Computed values

At the DFT (PBEsol) level, RbTlO2 (R-3m) shows a volume of 17 Å³/atom.

According to PET-OMAD-S (machine-learned potential), Si5GeSb8 (Pm) has a volume of 31 Å³/atom.

According to PBE+U, K$_3$Fe$_2$NiF$_9$ (potassium iron nickel fluoride) (P4/mmm, no. 123) has a volume of 14 Å³/atom.

At the SCAN level, Ge1 Si1 (P3m1, no. 156) (+0.75% uniaxial strain along [0001]) shows a volume of 21 Å³/atom.

At the rigid-ion Morse (force field) level, Ba$_3$ZrTi$_2$O$_9$ (barium zirconium titanium oxide) (Pmm2, no. 25) (at 4 GPa) (remark: doubtful) shows a volume of 13 Å³/atom.

According to DFT (PBE), RbKMnAs$_2$ (rubidium potassium manganese arsenide) (Cmcm, no. 63) has a volume of 31 Å³/atom.

According to r2SCAN+rVV10, Co1 Se2 Ta1 Te2 (P$\bar{6}$m2, no. 187) has a volume of 23 Å³/atom.

According to DFT-LDA, Ga4 N3 Sb1 (P3m1, no. 156) (at 2 GPa) has a volume of 14 Å³/atom.